Computed values

## brucite (MgH2O2)
GW (G0W0@PBE) results
calculated band gap: 7.43 eV

## In3GaAl2N6 [P3m1], +1.5% uniaxial strain along [1-100], other dimensions held
rev-vdW-DF2 results
calculated band gap: 0.34 eV